First-principles data

HfTi4N5 (C2/m) / SevenNet-l3i5 (machine-learned potential) / heat of formation: -1.8 eV per atom
Ga$_5$AlSb$_6$ (P31m) / DFT-LDA / heat of formation: -0.1 eV per atom
VNbCN (R3m) / DFT (PBEsol) / heat of formation: -0.9 eV per atom
PbCuPF (P4/mmm) / PET-MAD-S 1.6 (machine-learned potential) / heat of formation: -0.7 eV per atom
Fe3NiO4 (Pmmm) / DFT (PBEsol) / heat of formation: -0.8 eV per atom
cubic Mg$_2$Sn / PET-OMat-S (machine-learned potential) / heat of formation: -0.2 eV per atom [experiment: formation enthalpy = -74 kJ/mol (fluorite type, from Mg and grey Sn)]
Sc3In2N5 (Immm) / r2SCAN meta-GGA / heat of formation: -1.3 eV per atom
ordered CoGe$_{0.5}$Si$_{0.5}$ (P2$_1$/m) / DFT (PBEsol) / heat of formation: -0.4 eV per atom
SMoO$_6$ (P4/mmm) / r2SCAN meta-GGA (remark: doubtful: it includes the strain energy of another functional's geometry) / heat of formation: -1.0 eV per atom
ordered MnSe$_{0.25}$Te$_{0.75}$ (P4mm) / PBE+D3(BJ) (remark: not the ground state) / heat of formation: -0.1 eV per atom
CuGaSe$_2$ (P4/mmm) / PET-OMat-S (machine-learned potential) / heat of formation: -0.2 eV per atom [experiment: CuGaSe2 (I-42d): formation enthalpy = -316.6 kJ/mol, or -0.8203 eV/atom]
Ba2YInSe5 (Cmc21) / DFT (PBEsol) / heat of formation: -1.7 eV per atom